DFT results

| crystal | space group | theory | remark | heat of formation [eV per atom] | experiment |
|---|---|---|---|---|---|
| quadruple perovskite CaCu3Mn4O12 | - | LDA | doubtful: it includes the strain energy of another functional's geometry | -1.79 | - |
| Cd2 S1 Se1 | P4/nmm, No. 129 | r²SCAN | doubtful: it includes the strain energy of another functional's geometry | -0.69 | - |
| Al1 In4 P5 | R3m, No. 160 | PBEsol | - | -0.26 | - |
| Al1 As4 B3 | C2/m, No. 12 | LDA | doubtful: it includes the strain energy of another functional's geometry | 0.22 | - |
| Hg2 S3 Se1 Zn2 | Pm, No. 6 | PBEsol | doubtful: it includes the strain energy of another functional's geometry | -0.44 | - |
| Co1 Ge2 Re1 | P2_1, No. 4 | PBE | doubtful: it includes the strain energy of another functional's geometry | 0.01 | - |
| C5 Si3 Ti2 | R3m, No. 160 | PET-OMat-S (machine-learned potential) | - | -0.16 | - |
| Hf1 O6 Sr2 Ti1 | C2/m, No. 12 | r²SCAN | - | -3.61 | - |
| Ge2SbInSe5 | P3m1 | PBE | doubtful: it includes the strain energy of another functional's geometry | -0.30 | - |
| Cd1 Te2 Zn1 | R3m, No. 160 | PET-OMat-S (machine-learned potential) | - | -0.45 | - |
| Ge2 O6 Ti1 Zr1 | Amm2, No. 38 | LDA | doubtful: it includes the strain energy of another functional's geometry | -2.56 | - |
| Co4 Mo1 Ti1 | R-3m, No. 166 | PBEsol | - | -0.17 | - |
| Ni2 Pt1 Si4 Ta1 | Pm, No. 6 | TPSS | doubtful: it includes the strain energy of another functional's geometry | -0.38 | - |
| Ge1 Ni2 Si1 | P2_1, No. 4 | PBE | doubtful: it includes the strain energy of another functional's geometry | -0.25 | - |
| Co4 Hf3 Ni2 Si6 | F222, No. 22 | SevenNet-0 (machine-learned potential) | - | -0.79 | - |
| copper(II) selenide | Fm-3m, No. 225 | PET-MAD-S 1.6 (machine-learned potential) | doubtful: it includes the strain energy of another functional's geometry | -0.09 | CuSe (α, P63/mmc): formation enthalpy = -39.5 kJ/mol, or -0.205 eV/atom (298.15 K, direct synthesis calorimetry) |